With PBEsol ΔSCF on r2SCAN+rVV10 geometries, we obtain for an N atom (in C8H23HfN4; bonded to 2 C and Hf; one of 2 alike) of the adsorbed product of the step O-Hf(NEtMe)3* + Me2NNH2 → O-Hf(NEtMe)2(NHNMe2)* + HNEtMe (earlier: Hf(NEtMe)4 binds at O-H and loses NEtMe as HNEtMe) on (101)-oriented α-cristobalite SiO2 with a single-silanol surface concentration of 4.9 × 10¹⁴ cm⁻² (adsorbed at an areal density of 0.61/nm²) (remark: not checked against measurements; the product may have lower forms) a binding-energy offset of the N 1s photoemission line from that of N bonded to one Hf and 2 C in Hf(NMeEt)4 gas of -0.16 eV.